Computed values

Compound & System & Functional & Remark & Shortest bond from adsorbate O to surface Ti [Å] \\
\hline
hexafluoroacetylacetone (enol) adsorbed on TiN(111), with a full layer of O in the places of the next N & molecular adsorbate, areal density 1.08 nm⁻² & rev-vdW-DF2 & an idealized termination; a bond of the surface opens & 1.90 \\